Q: What does HSE06 give for Zn₄In₅RhV₂O₁₈ in C2/m?
A: The energy of formation is -1.72 eV per atom.

Q: What does r2SCANh give for LiGaSi₂As₄ in I4̄?
A: The volume is 21.4 Å³ per atom.

Task: estimate the AMSET without the carriers' screening of phonons (r2SCAN's bands fitted to HSE06's, with spin-orbit coupling) result for Ag3TaTe4 in P-43m (temperature: 300, bands: hse06, carriers: holes, doping: 19).
Answer: Seebeck coefficient with 10¹⁹ holes per cm³ at 300 K by AMSET 276 μV/K, peak power factor with holes at 300 K by AMSET 14.0 μW/(cm K²), peak power factor with holes at 300 K by AMSET along the best axis 14.0 μW/(cm K²), ratio of the best axis's peak power factor with holes at 300 K by AMSET to the worst axis's at that doping 1.0 and peak figure of merit with holes at 300 K for an assumed lattice 0.34

Task: estimate the r2SCAN+rVV10 result for Rb₆PdH₂ in I4/mmm (remark: the magnetic order is undecided).
Answer: largest atomic moment 0.01 μB, magnetisation 0.01 T and size of the spin polarisation at Fermi level 6 %

Task: estimate the r2SCAN+rVV10 result for Mg₂HgCdSe₄ in I4̄2m.
Answer: net moment 0.00 μB per atom

Q: What does r2SCAN give for CaTm5MgS8 in Immm?
A: The width of the clear window above the lowest plasmon is 0.00 eV, the width of the hyperbolic range of photon energy is 0.00 eV, the chroma C* is 17, the lightness L* is 35, the redness a* is 17 and the yellowness b* is -1.

Q: What does Boltzmann equation in r2SCAN+rVV10 give for Bi2O2ICl in P4/nmm (temperature: 300)?
A: The mean lattice thermal conductivity at 300 K by the Boltzmann equation in r2SCAN is 2.69 W/(m K), the lattice thermal conductivity in its worst direction at 300 K by the Boltzmann equation in r2SCAN is 0.59 W/(m K), the ratio of the lattice thermal conductivity in r2SCAN with dispersion forces at 300 K in the best direction to that in the worst is 6.4, the mean width of the phonons, as a share of their frequency, in r2SCAN with dispersion forces at 300 K is 3.7 % and the share of the lattice thermal conductivity that is tunnelling between modes at 300 K by the Boltzmann equation in r2SCAN is 6.00 %.

Task: estimate the r2SCAN+U with independent particles and r2SCAN+U's gap, at 589 nm result for stannous tungstate in P2/c.
Answer: birefringence at 589 nm, if that lies below the direct gap 0.326 and refractive index at 589 nm, if that lies below the direct gap 2.46

Q: What does HSE06 give for Si₅C₂N₄ in P6₃cm (temperature: 300, grain: 20)?
A: The lattice thermal conductivity in its best direction at 300 K by the Boltzmann equation in HSE06 is 202.14 W/(m K), the mean lattice thermal conductivity with one isotope of each element at 300 K by the Boltzmann equation in HSE06 is 191.10 W/(m K), the share of the heat-carrying phonons' scattering that is by four-phonon collisions at 300 K by the Boltzmann equation in HSE06 is 1.4 %, the free path beyond which half of the heat is carried at 300 K by the Boltzmann equation in HSE06 is 662.2 nm, the lattice thermal conductivity along a at 300 K by the Boltzmann equation in HSE06 is 174.00 W/(m K) and the lattice thermal conductivity along b at 300 K by the Boltzmann equation in HSE06 is 174.00 W/(m K).

Q: What does r2SCAN give for the (001) surface of In2O3 in C2/m?
A: The surface energy is 0.89 J/m².

As measured, SiO2 (phase not stated) has a mean surface energy of 0.307 J/m² (silica).
Task: estimate the PBEsol result for the (001) facet of silicon dioxide in Cc (remark: may be polar).
Answer: surface energy 1.33 J/m²

Q: What does PBEsol give for DyNbB₄ in P6/mmm (remark: 4f moments left out)?
A: The net moment is 0.00 μB per atom.

Q: What does r2SCAN give for the (110) facet of Ti₂VTc in Fm3̄m?
A: The surface energy is 2.34 J/m².

Task: estimate the rev-vdW-DF2 result for SrZnOSe in R3m.
Answer: net moment 0.00 μB per atom

Q: What does r2SCAN give for ZrNbN₂ in R3̄m?
A: The volume is 11.4 Å³ per atom.

Q: What does Boltzmann equation in PET-OMat, on a structure that the potential relaxed and DFT didn't give for CuMoO₂ in R3̄m (temperature: 300)?
A: The free path beyond which half of the heat is carried at 300 K by the Boltzmann equation in a learned potential is 77.6 nm, the lattice thermal conductivity along a at 300 K by the Boltzmann equation in a learned potential is 20.74 W/(m K), the lattice thermal conductivity along b at 300 K by the Boltzmann equation in a learned potential is 20.74 W/(m K) and the lattice thermal conductivity along c at 300 K by the Boltzmann equation in a learned potential is 24.57 W/(m K).

Q: What does r2SCAN give for the (311) facet of TaZn₃ in Pm3̄m?
A: The work function is 4.14 eV.

Task: estimate the r2SCAN result for Zn3GaO4 in I-42m.
Answer: net moment 0.00 μB per atom

Q: What does r2SCAN+U give for Li₂VO₃ in Cc?
A: The shear modulus is 92 GPa and the Young's modulus is 217 GPa.

Task: estimate the phonons alone in r2SCAN, at 300 K result for Sc₂CBr in R3̄m (spin-orbit: if heavy).
Answer: phonon-limited resistivity at 300 K in r2SCAN, with any correction for spin-orbit coupling 51.98 μΩ cm and mean free path of electrons at 300 K in r2SCAN, with any correction for spin-orbit coupling 3.8 nm

Q: What does Boltzmann equation in r2SCAN+U give for iron orthoniobate in C2/m (remark: without scattering by spins)?
A: The ratio of the best direction's lattice thermal conductivity to the worst's at 300 K by the Boltzmann equation in r2SCAN+U is 1.58, the lattice thermal conductivity in its worst direction at 300 K by the Boltzmann equation in r2SCAN+U is 7.08 W/(m K), the mean lattice thermal conductivity at 300 K by the Boltzmann equation in r2SCAN+U is 8.78 W/(m K) and the mean lattice thermal conductivity in r2SCAN+U at 300 K in grains of 20 nm is 3.6 W/(m K).

Q: What does r2SCAN give for BiBr3 in R-3c?
A: The bulk modulus is 19 GPa.

Q: What does r2SCAN give for the (021) facet of Co₂NiPt in Cmcm?
A: The surface energy is 2.35 J/m².

Task: estimate the r2SCAN result for the (112) facet of Sr₂Bi₂ZnTi₃O₁₂ in C2.
Answer: surface energy 0.99 J/m²

Q: What does r2SCAN give for AcAlO₃ in Pm3̄m?
A: The calculated least direct gap is 4.73 eV.

Q: What does r2SCAN+rVV10 give for Hg₃ZnAu₈O₁₆ in P4̄m2?
A: The net moment is 0.00 μB per atom.

Task: estimate the r2SCAN result for LuRuSi₃ in I4mm.
Answer: shear modulus 49 GPa and Young's modulus 130 GPa

Task: estimate the HSE06 result for LiBa2UO4N in Cmme.
Answer: calculated band gap 2.80 eV

Q: What does PBEsol, harmonic give for CsPaO₃ in Pm3̄m?
A: The lowest optical phonon at Γ (negative if imaginary) by PBEsol is 107 cm⁻¹, the highest phonon at Γ without the LO shift by PBEsol is 346 cm⁻¹, the lowest phonon among the waves that double the cell (negative if imaginary) by PBEsol is 76 cm⁻¹, the most imaginary phonon (negative, or 0 if there is none) by PBEsol is 0 cm⁻¹, the top of the phonon spectrum by PBEsol is 750 cm⁻¹ and the mean phonon frequency by PBEsol is 231 cm⁻¹.

Q: What does r2SCAN+rVV10 give for the (011) surface of RbPrCdSe3 in Cmcm?
A: The surface energy is 0.48 J/m².

Q: What does r2SCAN give for CaGa₂Al₂Ti₅N₁₀ in P3m1 (spin-orbit: if heavy)?
A: The logarithmic mean energy of the phonons that couple in r2SCAN, with any correction for spin-orbit coupling is 25.8 meV, the London penetration depth without defects in r2SCAN, with any correction for spin-orbit coupling is 92 nm, the coherence length without defects in r2SCAN, with any correction for spin-orbit coupling is 13 nm, the spread of the superconducting gap over the Fermi surface in r2SCAN, with any correction for spin-orbit coupling is 26 % and the product of λ and the phonons' mean square energy in r2SCAN, with any correction for spin-orbit coupling is 1275 meV².

Task: estimate the r2SCAN+rVV10 result for CdZnInOF₅ in Cmm2.
Answer: density 5.61 g/cm³, energy above competing phases 77 meV/atom and cohesive energy 3.86 eV/atom